ωB97M-V/SMD//B3LYP-D4 gives the third transition state in the aqueous cleavage of the Ge-O bond of Ge(OH)2F-OSiH3 (a cluster model of SiGe's oxide) by H2O2 (keeping its O-O bond) (3 further explicit waters, etchant at 1 mol/L, associative path; at this point: Ge-O breaks) a Ge-O Wiberg bond order (bond to the leaving group) of 0.07, an intrinsic atomic orbital charge on the central Ge of 1.84 e and an intrinsic atomic orbital charge on the leaving O of -0.90 e. r²SCAN gives arsenic at the silicon position complexed with hydrogen at an interstitial site in α-quartz SiO$_2$ (M$_{tot}$ = 0 μ_B at q = 0, M$_{tot}$ = 1 μ_B at q = -1) (remark: it has rearranged away from the named sites; one charge is never the lowest (negative U); one vibration describes it poorly; from an extrapolated curve; such barriers missed their lab check, and real ones can be far lower) a classical capture barrier from the configuration-coordinate curves (electron capture at charge 0) of 0.88 eV, a Marcus capture barrier (electron capture at charge 0) of 0.53 eV and a Marcus capture barrier (hole capture at charge -1) of 0.85 eV. r2SCAN on HSE06 geometries gives chlorine at the carbon position complexed with a missing carbon atom in 4H-SiC (4H polytype, charge +2, spin 1/2, on the quasi-cubic site of C and the quasi-cubic site of C, about C1 symmetry, nucleus: Cl with 3 Si at 2.23 to 2.29 Å, part of the defect, 3.59 Å from the atom with the most spin) (remark: the isotropic part lacks core polarization; in a test radical the isotropic part was over 25% off the all-electron value) an isotropic ³⁵Cl hyperfine coupling a of -7.92 MHz and an axial ³⁵Cl hyperfine coupling b (A∥ = a + 2b) of -0.46 MHz. r²SCAN predicts that H interstitial in amorphous Ga-Zn-O (Ga:Zn = 5:1) (in charge state +1, bonded as H–O(Zn)(Ga)2 with O–Zn 1.98 Å and O–Ga 2.11, 2.18 Å, next O 2.11 Å from H) (remark: a learned potential made the glass; this method's wavenumbers just missed their lab check) has a harmonic O-H stretch wavenumber of 3684 cm-1, a O-H bond length of 0.969 Å and a Bader charge of H of 0.59 e.